| formula | symmetry | method | result | observed |
|---|---|---|---|---|
| Co3Ge | No. 123 | r²SCAN | mass density 8.97 g/cc; formation energy ΔE_cp relative to the most competing phases 53 meV per atom; E_coh 4.51 eV per atom; DOS(E_F) 0.58 per eV per atom | - |
| Mg2CoSe3 | P4/nmm | r²SCAN+rVV10 | mass density 4.77 g/cc; formation energy ΔE_cp relative to the most competing phases 73 meV per atom; E_coh 3.80 eV per atom; DOS(E_F) 0.29 per eV per atom | - |
| Al3C | No. 14 | r²SCAN | mass density 2.79 g/cc; formation energy ΔE_cp relative to the most competing phases 64 meV per atom; E_coh 4.66 eV per atom; DOS(E_F) 0.15 per eV per atom | - |
| TiCrSr2O6 | No. 123 | r²SCAN+U | mass density 5.32 g/cc; formation energy ΔE_cp relative to the most competing phases 19 meV per atom | - |
| InMg4PSe4 | No. 36 | r²SCAN+rVV10 | mass density 3.56 g/cc; formation energy ΔE_cp relative to the most competing phases 63 meV per atom; E_coh 3.61 eV per atom | - |
| Tc3MnCu3CaO12 | No. 148 | r²SCAN+U | mass density 6.23 g/cc; DOS(E_F) 0.102 per eV per atom | - |
| titanium(III) oxide | No. 60 | r²SCAN+U | mass density 4.57 g/cc | Ti2O3 (corundum, R-3c): density 4.49 g/cm³ |
| FeMnB | No. 12 | r²SCAN | mass density 7.14 g/cc; formation energy ΔE_cp relative to the most competing phases 88 meV per atom; E_coh 4.92 eV per atom; DOS(E_F) 0.39 per eV per atom | - |
| α-PbO2-type tin dioxide | - | r²SCAN+rVV10 | mass density 7.09 g/cc; E_coh 4.99 eV per atom | SnO2 (cassiterite, P42/mnm): density 7 g/cm³ (synthetic); SnO2 (tetragonal, P42/mnm): cohesive energy 4.7372 eV per atom (0 K) |
| LiSrCuGeSe4 | I-4 | r²SCAN+rVV10 | mass density 4.83 g/cc; formation energy ΔE_cp relative to the most competing phases 26 meV per atom; E_coh 3.86 eV per atom | - |
| Sc2CaSi2 | No. 64 | r²SCAN | mass density 2.85 g/cc; formation energy ΔE_cp relative to the most competing phases 40 meV per atom; E_coh 4.60 eV per atom; DOS(E_F) 0.20 per eV per atom | - |
| Y2CoTi2N5 | C2/m | r²SCAN | mass density 5.93 g/cc; E_coh 6.18 eV per atom | - |
| tungsten triselenide | No. 193 | r²SCAN+rVV10 | mass density 7.38 g/cc; formation energy ΔE_cp relative to the most competing phases 333 meV per atom; E_coh 4.25 eV per atom; DOS(E_F) 0.69 per eV per atom | - |
| TaTiO4 | No. 109 | r²SCAN+U | mass density 7.09 g/cc; formation energy ΔE_cp relative to the most competing phases -46 meV per atom | - |
| AlMn4Ti2Si | No. 123 | r²SCAN | mass density 5.75 g/cc; formation energy ΔE_cp relative to the most competing phases 61 meV per atom; E_coh 4.16 eV per atom; DOS(E_F) 0.66 per eV per atom | - |
| TiCrMnC | P4/nmm | r²SCAN | mass density 5.75 g/cc; formation energy ΔE_cp relative to the most competing phases 37 meV per atom; E_coh 5.21 eV per atom; DOS(E_F) 0.37 per eV per atom | - |
| molybdenum pentoxide | No. 15 | r²SCAN+U | mass density 4.26 g/cc | - |
| AuGe2BO6 | No. 2 | r²SCAN | mass density 6.69 g/cc; formation energy ΔE_cp relative to the most competing phases 59 meV per atom; E_coh 5.12 eV per atom; DOS(E_F) 0.01 per eV per atom | - |
| CdIn4C4H10F12 | No. 160 | r²SCAN | mass density 3.86 g/cc; formation energy ΔE_cp relative to the most competing phases 76 meV per atom; E_coh 3.90 eV per atom | - |
| VLa2O5 | No. 4 | r²SCAN+U | mass density 6.66 g/cc; formation energy ΔE_cp relative to the most competing phases 24 meV per atom | - |
| YHfGe2N5 | P3m1 | r²SCAN | mass density 7.39 g/cc; formation energy ΔE_cp relative to the most competing phases 126 meV per atom; E_coh 5.57 eV per atom | - |
| InPd3 | No. 194 | r²SCAN | mass density 11.26 g/cc; formation energy ΔE_cp relative to the most competing phases 26 meV per atom; E_coh 4.15 eV per atom; DOS(E_F) 0.46 per eV per atom | - |
| Cr2ScAs2 | No. 129 | r²SCAN+rVV10 | mass density 5.80 g/cc; formation energy ΔE_cp relative to the most competing phases 169 meV per atom; E_coh 4.21 eV per atom; DOS(E_F) 0.45 per eV per atom | - |
| Co2O(AsO4) | C2/c | r²SCAN+U | mass density 4.87 g/cc; formation energy ΔE_cp relative to the most competing phases 56 meV per atom | - |
| Ga3Te2 | No. 164 | r²SCAN+rVV10 | mass density 5.45 g/cc; formation energy ΔE_cp relative to the most competing phases 67 meV per atom; E_coh 3.09 eV per atom; DOS(E_F) 0.12 per eV per atom | - |
| VSr5Sb4 | No. 1 | r²SCAN | mass density 4.81 g/cc; formation energy ΔE_cp relative to the most competing phases 52 meV per atom; E_coh 3.46 eV per atom | - |
| CuO | Cc | r²SCAN+U | mass density 6.58 g/cc; formation energy ΔE_cp relative to the most competing phases 89 meV per atom | CuO (monoclinic, C2/c): density 6.45 g/cm³ (293 K) |
| Al2WO6 | P-31m | r²SCAN | mass density 6.62 g/cc; formation energy ΔE_cp relative to the most competing phases 35 meV per atom; E_coh 6.41 eV per atom | - |
| RuCuO2 | No. 11 | r²SCAN | mass density 7.21 g/cc; E_coh 4.74 eV per atom | - |
| OsTi4La5O18 | No. 146 | r²SCAN+U | mass density 6.44 g/cc | - |
| Ag2CrCO2F6 | P-1 | r²SCAN | mass density 3.89 g/cc; formation energy ΔE_cp relative to the most competing phases 27 meV per atom; E_coh 4.19 eV per atom | - |
| Pb2Os5Na3 | No. 147 | r²SCAN | mass density 10.01 g/cc; formation energy ΔE_cp relative to the most competing phases 203 meV per atom; E_coh 4.87 eV per atom; DOS(E_F) 0.64 per eV per atom | - |